Relaxed structures from a DFT study of Cr on Si's site at the perfect 60° dislocation in Si (Fd-3m)

They can include metastable forms and reference structures, such as a clean host or a free molecule. Learned potentials proposed many of the starting structures, and made any amorphous part.

The defect in the dipole's cell (CrSi575, charge +2, net moment 2 μB), relaxed in r2SCAN:
576
Lattice="18.2425 -18.9558 -1.0481 21.6862 18.9558 0.6063 0 0 15.3992" pbc="T T T"
Si 23.854 -0.385 -0.189
Si 26.009 0.456 -0.194
Si 17.626 -2.759 -0.068
Si 19.818 -16.201 0.016
Si 22.104 -15.401 0.026
Si 20.055 -6.715 0.048
Si 22.269 -5.916 0.046
Si 15.472 -3.597 0.001
Si 22.115 -3.548 -0.04
Si 24.326 -2.722 -0.019
Si 15.465 -15.43 0.078
Si 15.632 -13.077 0.143
Si 22.274 -13.031 0.074
Si 24.548 -12.267 0.113
Si 17.841 -12.249 0.093
Si 17.893 -9.886 0.109
Si 24.595 -9.871 0.108
Si 20.105 -9.081 0.082
Si 13.494 -6.841 0.146
Si 26.842 -6.645 0.119
Si 15.639 -5.952 0.083
Si 29.074 -3.312 0.144
Si 11.298 -3.171 0.142
Si 13.53 -9.163 0.177
Si 26.851 -9.072 0.166
Si 29.094 -5.764 0.183
Si 11.328 -9.909 0.346
Si 10.891 -0.923 0.331
Si 31.498 -2.65 0.373
Si 9.13 -6.14 0.483
Si 38.783 -0.426 0.526
Si 6.916 -6.788 0.608
Si 9.145 -3.856 0.596
Si 32.08 -0.318 0.57
Si 34.406 0.437 0.584
Si 4.994 -2.747 0.761
Cr 29.601 0.521 0.754
Si 34.917 2.759 0.753
Si 30.751 3.749 0.911
Si 33.002 6.733 0.886
Si 5.432 -0.41 0.974
Si 7.706 0.314 1.042
Si 1.136 0.41 0.981
Si 30.786 6.054 1.006
Si 8.398 2.623 1.135
Si 28.602 9.862 1.139
Si 28.685 2.737 1.206
Si 10.841 3.293 1.34
Si 10.841 5.747 1.295
Si 26.461 6.783 1.317
Si 13.088 9.061 1.314
Si 26.41 9.109 1.299
Si 24.307 13.06 1.35
Si 17.678 5.912 1.43
Si 24.307 5.922 1.384
Si 13.095 6.636 1.358
Si 19.892 6.706 1.426
Si 19.839 9.071 1.4
Si 15.344 9.86 1.376
Si 22.051 9.872 1.373
Si 22.1 12.233 1.399
Si 15.391 12.255 1.379
Si 17.665 13.019 1.418
Si 24.463 15.414 1.427
Si 15.623 2.728 1.491
Si 22.326 2.746 1.527
Si 17.835 3.546 1.508
Si 24.49 3.569 1.455
Si 17.829 15.388 1.474
Si 20.115 16.185 1.483
Si 13.975 -0.452 1.67
Si 20.547 -0.408 1.716
Si 27.421 -0.128 1.687
Si 16.116 0.391 1.657
Si 22.731 0.404 1.718
Si 18.758 -3.561 1.873
Si 25.576 -3.452 1.934
Si 14.374 -2.802 1.919
Si 20.947 -2.755 1.861
Si 16.513 -16.236 1.979
Si 18.752 -15.398 1.95
Si 18.931 -13.035 2.007
Si 21.171 -12.232 1.999
Si 21.228 -9.86 2.007
Si 16.8 -9.09 2.037
Si 23.467 -9.066 2.022
Si 16.741 -6.737 2.01
Si 23.436 -6.68 1.982
Si 18.928 -5.922 1.963
Si 25.674 -5.852 2.019
Si 12.36 -3.906 2.047
Si 27.823 -2.524 1.997
Si 14.582 -12.251 2.076
Si 14.616 -9.916 2.1
Si 27.976 -9.917 2.11
Si 30.23 -6.617 2.136
Si 12.434 -6.189 2.122
Si 10.235 -9.172 2.305
Si 32.52 -5.881 2.25
Si 32.638 -3.492 2.301
Si 10.229 -6.87 2.368
Si 34.983 -2.762 2.358
Si 35.475 -0.428 2.462
Si 37.752 0.383 2.462
Si 5.868 -5.966 2.553
Si 8.127 -2.948 2.552
Si 31.143 0.727 2.6
Si 5.942 -3.64 2.657
Si 33.964 3.638 2.708
Si 10.844 -0.892 2.776
Si 31.765 2.962 2.815
Si 34.062 5.96 2.792
Si 2.184 -0.398 2.906
Si 4.472 0.406 2.941
Si 8.566 -0.665 2.963
Si 4.951 2.744 2.999
Si 29.72 6.805 2.967
Si 29.698 9.111 3.033
Si 7.298 3.469 3.062
Si 7.42 5.86 3.094
Si 27.726 3.574 3.219
Si 27.587 5.932 3.182
Si 9.709 6.603 3.197
Si 11.965 9.905 3.22
Si 25.319 9.917 3.214
Si 12.148 2.628 3.32
Si 14.286 5.879 3.303
Si 16.521 6.691 3.342
Si 23.2 6.718 3.305
Si 16.483 9.071 3.309
Si 23.142 9.074 3.289
Si 18.722 9.858 3.324
Si 18.774 12.227 3.34
Si 25.351 12.248 3.259
Si 21.015 13.026 3.333
Si 25.585 2.778 3.4
Si 14.396 3.496 3.38
Si 21.188 3.554 3.432
Si 21.012 5.913 3.355
Si 21.191 15.388 3.398
Si 23.434 16.218 3.376
Si 12.691 0.31 3.499
Si 18.999 2.749 3.453
Si 17.224 -0.418 3.623
Si 23.974 -0.384 3.645
Si 19.393 0.402 3.611
Si 26.168 0.475 3.607
Si 15.486 -3.595 3.846
Si 22.118 -3.545 3.806
Si 17.637 -2.76 3.787
Si 24.339 -2.732 3.826
Si 19.818 -16.198 3.867
Si 15.478 -15.427 3.917
Si 22.1 -15.394 3.874
Si 22.273 -13.026 3.923
Si 17.846 -12.247 3.94
Si 20.107 -9.079 3.929
Si 20.057 -6.712 3.893
Si 15.644 -5.95 3.938
Si 22.273 -5.914 3.892
Si 11.218 -2.993 3.853
Si 15.637 -13.072 3.982
Si 24.547 -12.261 3.959
Si 17.894 -9.885 3.956
Si 24.598 -9.866 3.955
Si 26.853 -9.066 4.013
Si 26.849 -6.638 3.966
Si 29.1 -5.749 4.03
Si 29.098 -3.293 3.975
Si 13.547 -9.176 4.056
Si 13.514 -6.867 4.05
Si 11.34 -9.899 4.204
Si 31.53 -2.65 4.225
Si 9.138 -6.098 4.318
Si 32.19 -0.344 4.345
Si 6.925 -6.766 4.446
Si 9.136 -3.8 4.418
Si 38.792 -0.43 4.379
Si 34.481 0.405 4.402
Si 5.016 -2.747 4.627
Si 34.942 2.74 4.589
Si 33.016 6.752 4.748
Si 1.123 0.415 4.824
Si 30.798 3.805 4.795
Si 5.529 -0.421 4.864
Si 30.8 6.096 4.875
Si 7.874 0.294 4.979
Si 8.431 2.63 4.996
Si 28.604 9.88 4.977
Si 10.848 5.752 5.149
Si 26.456 6.795 5.072
Si 26.41 9.12 5.1
Si 10.857 3.302 5.199
Si 24.307 5.931 5.223
Si 13.099 6.639 5.209
Si 13.09 9.063 5.165
Si 15.346 9.86 5.227
Si 22.052 9.873 5.221
Si 22.1 12.236 5.25
Si 15.394 12.254 5.232
Si 24.311 13.06 5.205
Si 15.612 2.728 5.336
Si 28.719 2.937 5.263
Si 24.465 3.578 5.303
Si 17.674 5.91 5.28
Si 19.889 6.705 5.275
Si 19.838 9.071 5.25
Si 17.667 13.015 5.269
Si 17.835 15.382 5.326
Si 24.475 15.416 5.288
Si 20.116 16.183 5.332
Si 22.313 2.748 5.367
Si 17.83 3.541 5.356
Si 13.842 -0.496 5.492
Si 20.569 -0.409 5.538
Si 16.011 0.38 5.49
Si 22.744 0.407 5.516
Si 27.264 -0.324 5.643
Si 18.763 -3.564 5.725
Si 20.95 -2.757 5.708
Si 16.515 -16.233 5.829
Si 18.754 -15.402 5.805
Si 23.422 -6.7 5.832
Si 18.936 -5.924 5.813
Si 12.288 -3.733 5.81
Si 25.549 -3.505 5.787
Si 14.377 -2.804 5.756
Si 18.93 -13.039 5.859
Si 14.599 -12.269 5.929
Si 21.169 -12.238 5.851
Si 21.221 -9.868 5.857
Si 16.806 -9.09 5.888
Si 23.46 -9.081 5.872
Si 16.75 -6.735 5.86
Si 12.388 -6.057 5.937
Si 25.657 -5.887 5.871
Si 27.798 -2.639 5.852
Si 14.634 -9.943 5.959
Si 27.976 -9.912 5.958
Si 30.233 -6.612 5.984
Si 10.241 -9.14 6.149
Si 32.524 -5.881 6.105
Si 10.222 -6.839 6.209
Si 32.652 -3.495 6.153
Si 34.995 -2.764 6.212
Si 35.505 -0.434 6.314
Si 37.772 0.381 6.321
Si 31.4 0.648 6.296
Si 5.885 -5.962 6.405
Si 8.188 -2.948 6.425
Si 29.113 0.864 6.392
Si 5.985 -3.631 6.519
Si 34.005 3.632 6.548
Si 31.822 2.938 6.648
Si 34.079 5.956 6.64
Si 2.158 -0.396 6.741
Si 4.429 0.417 6.753
Si 4.948 2.749 6.841
Si 29.707 6.855 6.818
Si 8.764 -0.722 6.919
Si 7.296 3.483 6.902
Si 7.419 5.87 6.939
Si 29.701 9.153 6.88
Si 27.506 6.156 7.028
Si 9.709 6.609 7.045
Si 27.576 3.872 7.058
Si 23.146 9.08 7.137
Si 11.965 9.909 7.07
Si 25.335 9.894 7.054
Si 25.368 12.235 7.104
Si 12.152 2.599 7.179
Si 25.56 2.783 7.235
Si 14.395 3.487 7.233
Si 14.284 5.872 7.156
Si 21.018 5.914 7.202
Si 16.519 6.688 7.193
Si 23.205 6.725 7.151
Si 16.482 9.069 7.161
Si 18.72 9.856 7.176
Si 18.772 12.225 7.193
Si 21.011 13.024 7.184
Si 21.182 15.386 7.249
Si 23.42 16.219 7.222
Si 18.997 2.748 7.299
Si 21.185 3.552 7.279
Si 17.222 -0.414 7.433
Si 12.752 0.286 7.422
Si 19.402 0.401 7.432
Si 23.826 -0.404 7.494
Si 25.968 0.434 7.468
Si 17.628 -2.756 7.629
Si 19.823 -16.202 7.721
Si 22.107 -15.402 7.728
Si 20.052 -6.719 7.746
Si 22.264 -5.924 7.743
Si 15.475 -3.592 7.699
Si 22.107 -3.558 7.656
Si 24.318 -2.74 7.672
Si 15.482 -15.432 7.775
Si 15.64 -13.08 7.841
Si 22.275 -13.032 7.775
Si 24.549 -12.268 7.812
Si 17.845 -12.249 7.792
Si 17.894 -9.888 7.808
Si 24.596 -9.873 7.807
Si 20.105 -9.083 7.781
Si 13.501 -6.827 7.844
Si 26.845 -6.648 7.818
Si 15.645 -5.944 7.782
Si 29.097 -3.309 7.837
Si 11.298 -3.168 7.841
Si 13.544 -9.145 7.875
Si 26.852 -9.073 7.865
Si 29.099 -5.76 7.885
Si 11.344 -9.876 8.046
Si 10.889 -0.92 8.029
Si 31.538 -2.64 8.069
Si 9.13 -6.135 8.181
Si 32.229 -0.333 8.218
Si 6.915 -6.78 8.307
Si 9.145 -3.852 8.294
Si 38.796 -0.429 8.25
Si 34.501 0.395 8.256
Si 34.951 2.731 8.441
Si 4.993 -2.749 8.461
Si 30.8 3.846 8.593
Si 33.028 6.776 8.583
Si 5.427 -0.411 8.676
Si 7.702 0.313 8.742
Si 1.143 0.409 8.695
Si 30.814 6.13 8.701
Si 29.041 0.908 8.844
Si 8.396 2.622 8.835
Si 28.598 9.872 8.838
Si 28.638 3.16 8.964
Si 10.841 3.293 9.04
Si 10.841 5.747 8.994
Si 26.43 6.831 8.991
Si 13.088 9.061 9.014
Si 26.396 9.143 8.987
Si 24.31 13.053 9.045
Si 24.453 3.58 9.147
Si 17.68 5.914 9.128
Si 24.294 5.934 9.08
Si 13.095 6.635 9.057
Si 19.894 6.707 9.123
Si 19.84 9.073 9.099
Si 15.346 9.858 9.079
Si 22.053 9.875 9.07
Si 22.1 12.235 9.098
Si 15.394 12.251 9.086
Si 17.668 13.016 9.124
Si 24.462 15.409 9.126
Si 15.625 2.729 9.19
Si 22.302 2.746 9.222
Si 17.837 3.548 9.206
Si 17.835 15.384 9.186
Si 20.119 16.183 9.191
Si 13.978 -0.449 9.368
Si 20.527 -0.413 9.406
Si 27.174 -0.302 9.421
Si 16.121 0.393 9.354
Si 22.7 0.403 9.401
Si 18.754 -3.565 9.572
Si 25.54 -3.5 9.633
Si 14.377 -2.799 9.618
Si 20.94 -2.759 9.558
Si 16.516 -16.24 9.683
Si 18.753 -15.401 9.654
Si 18.929 -13.039 9.709
Si 21.168 -12.238 9.7
Si 21.221 -9.868 9.707
Si 16.799 -9.095 9.736
Si 23.459 -9.08 9.721
Si 16.74 -6.74 9.709
Si 23.421 -6.699 9.681
Si 18.925 -5.926 9.662
Si 25.655 -5.884 9.718
Si 12.363 -3.9 9.746
Si 27.781 -2.612 9.689
Si 14.579 -12.259 9.771
Si 14.615 -9.921 9.797
Si 27.974 -9.921 9.81
Si 30.229 -6.623 9.836
Si 12.439 -6.181 9.821
Si 10.24 -9.155 10.005
Si 32.517 -5.883 9.957
Si 32.633 -3.495 10.003
Si 31.137 0.71 10.017
Si 10.233 -6.857 10.068
Si 34.977 -2.764 10.067
Si 35.465 -0.429 10.191
Si 37.744 0.38 10.187
Si 5.868 -5.965 10.256
Si 8.128 -2.947 10.253
Si 5.943 -3.639 10.358
Si 33.957 3.618 10.373
Si 10.846 -0.89 10.475
Si 31.755 2.935 10.461
Si 34.059 5.948 10.479
Si 2.183 -0.402 10.62
Si 4.471 0.404 10.648
Si 8.567 -0.664 10.662
Si 4.95 2.742 10.703
Si 29.719 6.834 10.669
Si 29.701 9.134 10.735
Si 7.297 3.467 10.763
Si 7.42 5.858 10.794
Si 27.606 3.778 10.944
Si 27.536 6.087 10.899
Si 9.709 6.601 10.897
Si 11.964 9.9 10.92
Si 25.317 9.921 10.922
Si 12.149 2.629 11.019
Si 14.288 5.878 11.003
Si 16.524 6.69 11.043
Si 23.195 6.726 11.007
Si 16.485 9.07 11.012
Si 23.14 9.08 10.99
Si 18.724 9.856 11.027
Si 18.776 12.226 11.046
Si 25.351 12.25 10.963
Si 21.017 13.024 11.037
Si 25.545 2.794 11.087
Si 14.399 3.496 11.079
Si 21.182 3.555 11.136
Si 21.01 5.915 11.056
Si 21.191 15.386 11.106
Si 23.435 16.212 11.081
Si 12.694 0.311 11.198
Si 18.995 2.749 11.154
Si 17.224 -0.417 11.323
Si 23.886 -0.395 11.346
Si 19.392 0.402 11.313
Si 26.041 0.476 11.319
Si 15.487 -3.595 11.546
Si 22.105 -3.554 11.506
Si 17.637 -2.76 11.487
Si 24.32 -2.738 11.524
Si 19.813 -16.2 11.572
Si 15.458 -15.433 11.61
Si 22.097 -15.396 11.577
Si 22.27 -13.029 11.624
Si 17.839 -12.252 11.64
Si 20.102 -9.084 11.629
Si 20.051 -6.718 11.593
Si 15.646 -5.949 11.638
Si 22.265 -5.921 11.592
Si 11.22 -2.99 11.554
Si 15.627 -13.077 11.68
Si 24.544 -12.266 11.66
Si 17.889 -9.89 11.656
Si 24.592 -9.873 11.656
Si 26.848 -9.077 11.714
Si 13.516 -6.864 11.749
Si 26.836 -6.653 11.667
Si 29.085 -5.772 11.73
Si 29.066 -3.326 11.675
Si 13.55 -9.174 11.754
Si 11.344 -9.893 11.9
Si 31.476 -2.657 11.91
Si 9.14 -6.095 12.02
Si 31.968 -0.314 11.986
Si 9.138 -3.797 12.12
Si 38.774 -0.429 12.102
Si 34.341 0.417 12.079
Si 6.927 -6.763 12.151
Si 5.019 -2.748 12.329
Si 34.915 2.733 12.27
Si 33.025 6.759 12.435
Si 1.113 0.414 12.537
Si 30.833 3.813 12.456
Si 5.535 -0.422 12.566
Si 30.813 6.104 12.561
Si 7.878 0.293 12.679
Si 8.433 2.629 12.696
Si 28.606 9.883 12.686
Si 10.848 5.751 12.849
Si 26.439 6.833 12.828
Si 26.403 9.148 12.829
Si 28.699 3.099 12.858
Si 10.857 3.301 12.899
Si 24.299 5.941 12.928
Si 13.1 6.637 12.909
Si 13.09 9.061 12.865
Si 15.346 9.859 12.929
Si 22.053 9.872 12.926
Si 15.392 12.253 12.935
Si 24.314 13.055 12.912
Si 15.612 2.727 13.038
Si 24.459 3.59 13.01
Si 17.676 5.907 12.982
Si 19.891 6.703 12.979
Si 19.84 9.069 12.953
Si 22.103 12.234 12.952
Si 17.665 13.017 12.974
Si 17.826 15.386 13.035
Si 24.479 15.412 12.991
Si 20.11 16.183 13.039
Si 22.309 2.75 13.074
Si 17.831 3.539 13.06
Si 13.843 -0.497 13.194
Si 16.012 0.379 13.192
Si 22.727 0.41 13.243
Si 20.557 -0.409 13.251
Si 27.161 -0.336 13.298
Si 18.761 -3.565 13.427
Si 20.949 -2.756 13.412
Si 16.489 -16.233 13.528
Si 18.738 -15.404 13.504
Si 23.418 -6.7 13.533
Si 18.934 -5.925 13.515
Si 12.288 -3.736 13.51
Si 25.536 -3.501 13.487
Si 14.377 -2.805 13.457
Si 27.784 -2.635 13.547
Si 18.922 -13.041 13.558
Si 14.591 -12.273 13.627
Si 21.164 -12.24 13.551
Si 21.218 -9.87 13.557
Si 16.803 -9.093 13.588
Si 23.457 -9.082 13.572
Si 16.748 -6.737 13.56
Si 12.388 -6.06 13.637
Si 25.653 -5.886 13.57
Si 14.629 -9.947 13.659
Si 27.974 -9.915 13.659
Si 30.227 -6.618 13.683
Si 10.243 -9.147 13.848
Si 32.512 -5.873 13.801
Si 32.621 -3.479 13.844
Si 28.932 1.017 13.821
Si 10.223 -6.845 13.91
Si 34.963 -2.754 13.912
Si 35.382 -0.408 14.009
Si 37.7 0.388 14.023
Si 31.271 0.703 14.016
Si 5.886 -5.962 14.109
Si 8.189 -2.949 14.126
Si 5.987 -3.632 14.221
Si 33.995 3.629 14.232
Si 31.803 2.962 14.348
Si 34.069 5.953 14.335
Si 2.165 -0.397 14.44
Si 4.434 0.417 14.452
Si 4.95 2.749 14.542
Si 29.718 6.836 14.52
Si 8.767 -0.722 14.62
Si 7.297 3.483 14.602
Si 7.418 5.869 14.639
Si 29.705 9.137 14.582
Si 27.525 6.116 14.749
Si 9.708 6.608 14.745
Si 27.643 3.819 14.821
Si 23.147 9.077 14.843
Si 11.964 9.905 14.769
Si 25.334 9.897 14.783
Si 25.369 12.236 14.818
Si 12.151 2.597 14.879
Si 25.583 2.788 14.92
Si 14.394 3.486 14.934
Si 14.283 5.871 14.856
Si 21.018 5.911 14.908
Si 16.519 6.686 14.893
Si 23.207 6.722 14.862
Si 16.481 9.066 14.86
Si 18.72 9.854 14.876
Si 18.772 12.223 14.893
Si 21.012 13.022 14.884
Si 21.184 15.383 14.949
Si 23.421 16.219 14.921
Si 19 2.747 15.005
Si 21.191 3.55 14.99
Si 17.22 -0.416 15.14
Si 12.752 0.284 15.122
Si 19.401 0.399 15.146
